DFT results

| formula | case | theory | remark | result |
|---|---|---|---|---|
| a regular Al-O bond near the interface of Al2O3 on Si(001) | 1.8 Å into the amorphous Al2O3 from interface 1, the upper (001) face of Si against Al2O3, total charge 0, reaction: Al-O + H2O → Al-OH + H-O | HISS | one path at one site in one model; an end point may not be fully relaxed; the path dips below its start; not checked against measurements | energy of the initial state relative to the neutral site alone and H2O in the gas 0.12 eV |
| a regular Si-O bond near the interface of SiO2 on Si0.5Ge0.5(001) strained to Si | 0.6 Å into the Si0.5Ge0.5 from interface 1, total charge 0, reaction: Si-O + H2O → Si-OH + H-O | HISS | one path at one site in one model; not checked against measurements | energy of the initial state relative to the neutral site alone and H2O in the gas 0.14 eV; energy of the transition state relative to the neutral site alone and H2O in the gas 1.86 eV; energy of the final state relative to the neutral site alone and H2O in the gas 1.20 eV |
| V_O near the interface of HfO2/SiO2 on Si0.5Ge0.5(001) pseudomorphically strained to Si | 1.1 Å into the amorphous SiO2 from interface 1, the upper (001) face of Si0.5Ge0.5 against SiO2, total charge 0, reaction: Si-Si + H2O → Si-OH + H-Si | r2SCAN+rVV10 | one path at one site in one model; may include a change elsewhere in the stack; not checked against measurements | energy of the initial state relative to the neutral site alone and H2O in the gas -0.46 eV; energy of the transition state relative to the neutral site alone and H2O in the gas 0.03 eV; energy of the final state relative to the neutral site alone and H2O in the gas -2.60 eV |
| regular Si-Ge bond near the interface of SiO2 on Ge(001) | 0.2 Å into the amorphous SiO2 from interface 2, total charge 0, reaction: Si-Ge + H2O → Si-OH + H-Ge | r²SCAN | one path at one site in one model; not checked against measurements | energy of the initial state relative to the neutral site alone and H2O in the gas -0.21 eV; energy of the transition state relative to the neutral site alone and H2O in the gas 0.74 eV; energy of the final state relative to the neutral site alone and H2O in the gas -0.27 eV |